Calculated properties

Crystal; Symmetry; Case; Theory; Remark; Result
a-Ga2O3; -; "Ga atom (bonded to 5 O; 3.57 Å from the defect) at an O vacancy (charge +2; the missing O was bonded to 3 Ga; nearest metals Ga at 1.6 Å, Ga at 2.5 Å, Ga at 2.7 Å, Ga at 3.2 Å and Ga at 3.3 Å)"; r2SCAN meta-GGA; "not checked against measurements; a learned potential made the glass; without the cell's charged background, about 0.2 eV higher per unit of positive charge; with the core hole its sign may differ"; "initial-state Ga 1s core-level binding energy shift relative to the Ga average in the defect-free film 0.37 eV; initial-state ΔBE(Ga 1s) vs. the same atom without the defect 0.41 eV"
In-Ga-Zn oxide (amorphous, 1:1:2 metal atomic ratio); -; "Ga atom (neighbours O at 1.82, 1.85 and 1.86 Å; H at 1.65 Å; nearest metal Ga at 3.01 Å; 1.65 Å from the defect) at an O vacancy holding one H (charge +1; as H on metal; the missing O was bonded to 1 Ga and 2 Zn; nearest metals Ga at 1.9 Å, Zn at 1.9 Å, Zn at 2.5 Å, Ga at 3.3 Å and Zn at 3.4 Å)"; r2SCAN meta-GGA; "not checked against measurements; a learned potential made the glass; without the cell's charged background, about 0.2 eV higher per unit of positive charge; with the core hole its sign may differ"; "initial-state Ga 1s core-level binding energy shift relative to the Ga average in the defect-free film 0.56 eV; initial-state ΔBE(Ga 1s) vs. the same atom without the defect 0.67 eV"
reactant-side complex (gas-phase ligand exchange, RhHCl2 + AlH3 → RhH2Cl + AlH2Cl); -; spin multiplicity 3; ωB97X-D3(BJ); -; net spin population on the first reactant fragment 1.76
NH2/NH-terminated a-Si3N4 (4.3 NH2 nm⁻², 4.3 NH nm⁻²); -; "C atom (in C11H20O2; bonded to H and 2 C) of reacted 2,2,6,6-tetramethyl-3,5-heptanedione (enol) (inserted into a surface Si-N bond), coverage 0.43 × 10¹⁴ cm⁻²"; HSE06 ΔSCF on r2SCAN+rVV10 geometries; "not checked against measurements; one small patch, and a learned potential made the glass; the surface is metastable, as it has a lower form; other products may be lower"; core-level C 1s binding-energy shift (relative to C bonded to H and 2 C in gaseous Hthd) -1.71 eV
initially bare Mo(211), after adsorbing 6.2 Br per nm²; -; reaction 1/2 Br2(g) → Br(surface), 0.97 nm² cell; r2SCAN+rVV10; "this method missed its lab check; r2SCAN+rVV10's magnetism here may be an artefact"; "average ΔE of reaction over the coverage range from zero to the present coverage -3.08 eV; interval-averaged reaction energy (coverage from 4.1/nm² to the current coverage) -2.54 eV"
bare Rh(111) surface; -; O atom (bonded to 3 Rh of the surface) of the adsorbed product of the step OMe* → O* + CH3* (earlier: OMe is adsorbed alone), coverage 1.01 × 10¹⁴ cm⁻²; r2SCAN+rVV10; the product may have lower forms; "minimum O–Rh bond distance to the substrate 1.98 Å; maximum O–Rh bond distance to the substrate 1.99 Å; height above the topmost non-hydrogen atom of the adsorbate-free surface 1.3 Å"
MgO; Fm-3m; Cu on Mg's site, charge +1, spin 1, about Oh symmetry; HSE06 hybrid DFT; -; "total copper spin population 1.02 electrons; total magnesium spin population 0.01 electrons; total oxygen spin population 0.97 electrons"
lone Ge ad-atom on Ru(10-10); -; -; r2SCAN+rVV10; "this method missed its lab check on barriers; the slab's magnetism may be an artefact"; "hopping diffusion barrier E_hop along the lowest-barrier direction 0.537 eV; second-lowest directional hopping barrier for surface diffusion 1.186 eV"
zinc-blende ZnS; F-43m, cubic; substitutional silicon impurity at the zinc site (Si_Zn); HSE06 hybrid DFT; -; "nearest-neighbor Si-S distance (charge state 0) 2.28 Å; magnitude of the Si displacement from its lattice site for defect charge 0 1.39 Å"
amorphous In-Ga-Zn oxide (In:Ga:Zn = 3:1:1); -; nearest metal to an H on metal at an O vacancy holding one H (charge +1); LAK on r2SCAN geometries; "such values missed their lab check; a learned potential made the glass; some sites include a lasting rearrangement of the glass"; "average magnitude of C_Q(⁷¹Ga) over 8 such Ga sites 17.2 MHz; min abs(C_Q) of ⁷¹Ga for 8 sites with Ga as that atom 6.8 MHz; maximum absolute ⁷¹Ga quadrupolar coupling constant C_Q among 8 sites where that atom is Ga 32.2 MHz; 1σ site-to-site scatter of the unsigned ⁷¹Ga quadrupole coupling C_Q (e²qQ/h) for 8 sites where the atom in question is Ga 8.1 MHz; mean magnitude of the ⁷¹Ga quadrupole coupling constant C_Q over the 3 sites bonded to 3 O and 1 H 17.0 MHz; mean magnitude of the ⁷¹Ga quadrupole coupling constant C_Q over the 5 sites bonded to 4 O and 1 H 17.3 MHz"
gallium arsenide; -; hydrogen–oxygen complex (H_i–O_As), charge 0, C3v symmetry, atom: the defect's O, with 3 Ga and 1 H as neighbours; r2SCAN meta-GGA; the cell may be too small; "on-site force constant along the stiffest axis (all other atoms fixed) 9.57 eV/Å²; middle eigenvalue of the on-site force-constant matrix with all other atoms held fixed 9.55 eV/Å²; on-site force constant along the softest direction (all other atoms fixed) 4.60 eV/Å²"
P at the coincidence interface of Rh(111) with two sheets of graphene; -; solute on the most compressed Rh site, 0.81 nm² per solute atom, 13:16 surface-cell match, 13.9° rotation, graphene strain -1.6% and -1.6%; r2SCAN+rVV10; "not checked against measurements; an idealized interface, with no sites tried inside the graphene"; segregation energy ΔE_seg from a bulk Rh substitutional site (negative if bound) -0.21 eV
cleavage of hydrogen from surface-bound AlH(CH3)Cl, with Al(CH3)Cl and H both staying adsorbed, on NiAl(100) terminated by aluminum; -; -; optB88-vdW//rev-vdW-DF2; the same calculation in rev-vdW-DF2 missed its lab check; "forward activation barrier from the adsorbed reactant 0.34 eV; TS energy vs. gas-phase reactant -2.22 eV"
germanium (100) surface in the 2×1 reconstruction with one bromine atom at each end of every dimer; -; etch step H(g) → H (on the site's neighbour Ge), with the surface's Ge-Ge parted (the first reaction of H• near the Ge-Ge back bond of (*Ge)2(*GeBr)GeBr), 1.28 nm² slab model; transition-state theory on HSE06-D3(BJ)//r2SCAN+rVV10; "this method missed its lab check on barriers; a lower path may exist; another bond may react more easily; semilocal DFT tends to lower or remove radicals' barriers; the saddle may be that of another motion"; "log10 of the forward rate per vacant site (s⁻¹) from the gas at a reactant partial pressure of 1 Torr and 25 °C 4.6; log10 of the forward rate per vacant site (s⁻¹) from the gas at a reactant partial pressure of 1 Torr and 250 °C 4.9; log10 of the forward rate per vacant site (s⁻¹) from the gas at a reactant partial pressure of 1 Torr and 600 °C 5.1"
zircon-type hafnium silicate; -; phosphorus–boron complex (P_Si–B_Si), -1 charge state, S = 1/2, symmetry close to C1; HSE06 hybrid DFT; this charge is never the stable one; "total boron spin population 0.00 electrons; total hafnium spin population 0.04 electrons; total oxygen spin population 0.47 electrons; total phosphorus spin population 0.48 electrons; total silicon spin population 0.01 electrons"
gaseous FeBr2(CO); -; name: dibromo(carbonyl)iron; binary-encounter-Bethe (BEB) theory on G0W0 levels//ωB97X-D3(BJ); not checked against measurements; "maximum total EI cross section 14.5 Å²; incident electron energy at maximum ionization cross section 74 eV"
α-In2Se3-type AlGaSSe2 monolayer, atomic planes Se/Al/S/Ga/Se from bottom to top; -; the polar form is the one with its fourfold metal below, in a form with sixfold metals and the middle anion off-centre, on the polar form's lattice; DFT (PBEsol); not checked against measurements; energy relative to the polar phase 11.58 meV per 5-atom cell
the aqueous conversion of [Rh(C2H7NO)(H2O)4]³⁺ (octahedral, singlet, ligand bound by 1 alcohol OH and 1 amine N, protonated at coordinated alcohol O) to [Rh(C2H7NO)(H2O)5]³⁺ (octahedral, singlet, ligand bound by 1 amine N, protonated at alcohol O); -; "balanced by liquid water; ligand, in any protonation state: ethanolamine"; ωB97M-V/SMD//B3LYP-D4 with 12 explicit outer waters and a learned potential's vibrations; "not checked against measurements; unsure by about 10 kJ/mol"; standard ΔG at 25 °C 24.0 kJ/mol
sapphire (aluminum oxide); -; silicon–nitrogen complex (Si_Al–N_O), charge -1, spin 1/2, about C1 symmetry, nucleus: Si with 1 N at 1.68 Å and 2 O at 1.76 to 1.77 Å, part of the defect and with the most spin; DD-PBE0 on HSE06 geometries; this charge is never the stable one; Voronoi atomic spin population ρ 0.536 electrons
isolated Al adatom on graphene under 1.5% biaxial tensile strain; -; -; transition-state theory on r2SCAN+rVV10; "this method missed its lab check on barriers; only a scale, as the barrier is under 3 kT"; "hopping rate per path in the easiest direction at 250 °C 2.2e+11 s⁻¹; hopping rate per path in the easiest direction at 400 °C 3.7e+11 s⁻¹"
clean iridium (111) surface; -; ordered monolayer of the carboxylic acid C11H5F17O2 (R-COOH → RCOO* + ½ H2, R = 1H,1H,2H,2H-perfluorodecyl), 3.14 molecules per square nanometre, with 2 in the computational cell; rev-vdW-DF2; "this kind of calculation missed its lab check; such changes were mostly too negative"; ΔWF upon coating 0.03 eV
amorphous In-Ga oxide (In:Ga = 3:1); -; "In atom (neighbours O at 2.07, 2.13, 2.15, 2.21, 2.27 and 2.43 Å; nearest metal Ga at 2.94 Å; 4.46 Å from the defect) at an O vacancy with one H 3.4 Å away (charge 0; as H on metal; the missing O was bonded to 2 In and 1 Ga; the metals nearest to the vacant site are In at 2.0 Å, In at 2.1 Å, In at 3.4 Å, In at 3.5 Å and In at 3.7 Å)"; LAK on r2SCAN geometries; "a learned potential made the glass; this form is never the stable one in HSE06"; "site-projected s spin magnetisation (PAW sphere) 0.001 electrons; atomic p spin population (PAW sphere) 0.000 electrons; d spin density integrated over the atom's PAW sphere 0.001 electrons"
rhodium silicide; Pnma, orthorhombic; Ge solute, chemical potentials bounded by the elemental phases or spontaneous vacancy formation, competing compounds not considered; RPBE on r2SCAN geometries; the same calculation in r2SCAN missed its lab check; "equilibrium Ea for Si-vacancy-assisted diffusion from the ground-state site, Rh-rich 2.10 eV; activation energy for Si-vacancy-mediated diffusion at equilibrium under Si-rich conditions, referenced to the most stable site 3.68 eV"
pristine Ta(110) surface; -; reaction SiH4 → SiH3* + H* (dissociative adsorption), lateral cell area of 1.23 nm²; r2SCAN+rVV10; "this method missed its lab check on barriers; a lower path may exist; no saddle was found"; Ea (relative to the path's starting point) 0.00 eV